MACE-MPA-0 (machine-learned potential) gives MoCrSiGe in P2$_1$ a V/N of 14.4 Å³/atom. r2SCAN meta-GGA gives AlBiO$_3$ in R-3 a V/N of 15.0 Å³/atom.